Simulation summary

bare Rh(111), Cl atom (bonded to 3 Rh of the surface; one of 2 alike) of reacted InCl3 (split into ClIn (on Rh) and 2 × Cl (on Rh)), coverage 1.01 per nm² by r2SCAN ΔSCF on r2SCAN+rVV10 geometries (remark: its lab check passed, but had no case like this; other products may be lower) → Cl 2p3/2 XPS peak position on a Fermi-referenced binding-energy scale calibrated with one measured line 198.63 eV
non-crystalline SiO₂ with 4.1 surface OH groups per square nanometer, RuO4 adsorbed on a full inhibitor layer of butyl(dimethylamino)dimethylsilane (bound by SiMe2(nBu)(NMe2) + H* → SiC6H15* + C2H7N; 2.1 per nm²), less one molecule per cell,, 1.45 nm² slab cell, gas phase at 10 Pa by transition-state theory on optB88-vdW//r2SCAN+rVV10 (remark: not checked against measurements; one patch of a glass that a learned potential made; the slab has a lower form; with estimated vibrations) → log10 of the fractional coverage of physisorbed or chemisorbed intact molecules in equilibrium with the gas at 250 °C, not counting reactions -6.6
Si(100) 2×1 with both atoms of every dimer bearing one H, etch step (*Si)2(*SiH)SiF + HF(g) → (*Si)(*SiH)SiF2 + *SiH (HF breaking the Si-Si back bond), surface unit cell of 1.18 nm² by RPBE//r2SCAN+rVV10 (remark: r2SCAN+rVV10 missed its lab check on barriers) → activation energy from the adsorbed state 1.59 eV, transition-state energy relative to the separated reactants 1.53 eV, reverse activation energy 1.85 eV
InGaZnO₄ (amorphous, quench rate = 270 K/ps), In atom (bonded to 5 O; 2.80 Å from the defect) at an O vacancy holding one H (charge -1; as H on metal; the missing O was bonded to 2 In and 1 Ga; nearest metals Zn at 1.5 Å, In at 1.9 Å, Zn at 2.1 Å, Zn at 2.6 Å and Ga at 3.0 Å) by LAK on r2SCAN geometries (remark: such values missed their lab check, which had only other elements; a learned potential made the glass; metals trap two of the electrons, and in HSE06 such forms are almost never as stable as charge +1; includes a lasting rearrangement of the glass) → ¹¹⁵In NQCC (C_Q) 185 MHz
Ru(CH₃C(CH)C(CH₂)CH₃)/Ru(0001) by rev-vdW-DF2 → Bader net charge Q_ads -0.39 e, work function change upon adsorption at one adsorbate per 1.02 nm² -0.92 eV, highest harmonic vibrational frequency of the adsorbate 3087 1/cm
ferroelectric orthorhombic hafnium(IV) oxide, diffusion of interstitial Ta, path: the lowest for long-range travel along one line, charge +2 by HSE06 (remark: depends on the cell's size; a rival form or path lies close; the supercell may bias an open shell's anisotropy; not checked against measurements) → ∂Em/∂ε_biax in the (001) plane, tensile strain positive -152 meV/%, change in migration barrier per unit tensile strain, uniaxial stress along [100] -106 meV/%
Ga–P bond cleavage in Ga(OH)₂(H₂O)-PH₂ (a cluster model of GaP) by HF in aqueous solution, 1 further explicit water, etchant at 1 mol/L, a path on which the metal first binds the new group by ωB97M-V/SMD//B3LYP-D4 (remark: this method missed its lab check; includes the metal's uptake of water; the metal may hold too few waters) → ΔE_elec of the product complex vs. separated reactants -58.8 kJ/mol
gas-phase negative ion formation via e⁻ + C₂H → C2 + H⁻, parent molecule: ethynyl radical by CCSD(T)//ωB97X-D3(BJ) (remark: not checked against measurements) → thermochemical reaction threshold ΔE(0 K) 4.15 eV
a-InGaZnO (In:Ga:Zn = 10:1:1), Ga atom (bonded to 5 O; 3.50 Å from the defect) at interstitial H (charge +1; as a hydroxyl; nearest metals In at 2.5 Å, In at 2.6 Å, In at 2.7 Å, In at 2.9 Å and In at 3.1 Å) by HSE06 on r2SCAN geometries (remark: such values missed their lab check; a learned potential made the glass; includes a lasting rearrangement of the glass) → C_Q(⁷¹Ga) 7.4 MHz
In–Sb bond cleavage in In(OH)₂(H₂O)-SbH₂ (a cluster model of InSb) by HBr in aqueous solution, with 3 extra waters treated explicitly, 1 mol L⁻¹ preassembled etchant, direct pathway involving no adduct by ωB97M-V/SMD//B3LYP-D4 (remark: this method missed its lab check; the change with temperature is unreliable; a lower path may exist; the metal has fewer neighbors than in many solids, so may react far more easily than its film; the metal may hold too few waters; ωB97M-V's barriers on metals are below measured ones) → overall free-energy barrier ΔG‡ (80 °C, largest climb from the reactants or any earlier minimum, even an off-pathway one) 145.8 kJ/mol, log10(k_Eyring/s⁻¹) per bond at 80 °C with 1 mol/L pre-associated etchant -8.7
cubic molybdenum (space group Im3̄m), substitutional Si on the Mo site at the maximum of the generalized stacking fault energy (GSFE) curve for 1/2[111̄] slip on the (112) plane by r²SCAN → Q_Bader(Si), site nearest the fault plane -0.60 e, d_min(Si–X) at the site nearest the fault plane, X = any neighboring atom 2.599 angstrom, silicon Bader net charge away from the fault (bulk-like site) -0.57 e, shortest bond length of Si in the bulk-like region away from the fault 2.729 angstrom, V_rel (far from the fault) -3.4 Å^3
non-crystalline Al₂O₃ with 7.2 surface OH groups per square nanometer, inhibitor layer of methanethiol (bound by MeSH + OH* → CH3S* + H2O), 1.11 nm² surface unit cell by optB88-vdW//r2SCAN+rVV10 (remark: r2SCAN+rVV10 missed its lab check on layers' densities and losses; one patch of a glass that a learned potential made; the full layer is unfavourable at 200 °C and 100 Pa; the slab has a lower form) → number of molecules per unit area at saturation (until sites run out or further molecules gain over 0.5 eV less than the first) 5.4 molecules per nm²
rocksalt-structured AlN with 16.7% of its cation sites taken by Ca and 8.33% by Ta, fully relaxed, single Al₃₆Ca₈Ta₄N₄₈ SQS by r2SCAN+rVV10 → average Bader charge of Al 2.52 e, average Bader charge of Ta 2.62 e, average Bader charge of Ca 1.40 e, average Bader charge of N -2.34 e
a-InGaZnO (In:Ga:Zn = 1:1:2), O atom (neighbours Ga at 1.78 Å (which has 3 O), Zn at 1.96 Å (4 O), Zn at 2.02 Å (4 O); 3.41 Å from the defect) at an O vacancy (charge +2; the missing O was bonded to 1 In, 1 Ga and 2 Zn; nearest metals Zn at 2.4 Å, In at 2.5 Å, Zn at 2.7 Å, Zn at 2.9 Å and Ga at 3.0 Å), 1 eV smearing, energy calibration from the experimental ZnO peak position by LAK with a full core hole on r2SCAN geometries (remark: not checked against measurements; a learned potential made the glass; includes a lasting rearrangement of the glass) → O K-edge σ_abs at peak 1 of 3 0.86 Mb, cross section at the 2nd of 3 maxima in the O K-edge NEXAFS 0.71 Mb, O K-edge XAS peak height (absolute cross section, 3rd of 3 peaks) 0.76 Mb
isolated neutral Cl–Au atom pair, lowest state found, referenced to the free atoms by scalar-relativistic CCSD(T) (remark: not checked against measurements) → interaction energy at a separation of 1.1 Å 86.80 eV, interaction energy at a separation of 1.2 Å 54.59 eV, interaction energy at a separation of 1.3 Å 34.00 eV, interaction energy at a separation of 1.4 Å 20.56 eV, interaction energy at a separation of 1.5 Å 11.72 eV, interaction energy at a separation of 1.6 Å 5.944 eV
the reaction CH2CC(C)CHCHC* → CH2CCCHCHC* + C* on Ni/Si-terminated NiSi(111) by harmonic transition-state theory on optB88-vdW//rev-vdW-DF2 (remark: the same calculation in rev-vdW-DF2 missed its lab check on barriers) → log10(k1/s⁻¹), forward step, T = 200 °C -3.6, log10(k1/s⁻¹), forward step, T = 300 °C -0.8, log10(k1/s⁻¹), forward step, T = 400 °C 1.2
C₆H₆* dissociation to cyclo[CCHCHCHCHCH]* and H* over Cu(111) by harmonic transition-state theory on r2SCAN+rVV10//rev-vdW-DF2 (remark: the same calculation in rev-vdW-DF2 missed its lab check on barriers) → log10(k1/s⁻¹), forward step, T = 200 °C -2.6, log10(k1/s⁻¹), forward step, T = 300 °C 0.0, log10(k1/s⁻¹), forward step, T = 400 °C 1.9, log₁₀(k_−1/s⁻¹), reverse step, per site with θ = 1 for each reacting adsorbate, T = 300 °C 5.8, log10 of the reactive sticking coefficient at 300 °C -8.2
rutile TiO₂/SiO₂ (100) superlattice, stacking: 3/1 cation planes, applied stress: none, space group: P2/m, reference axes: ideal rutile cell by r2SCAN+rVV10 (remark: not checked against measurements) → cell parameter a 4.513 angstrom, unit-cell edge length b 4.476 angstrom, c 2.878 angstrom, cell volume per formula unit 29.06 Å^3, maximum lattice angle deviation from 90° 0.6 degrees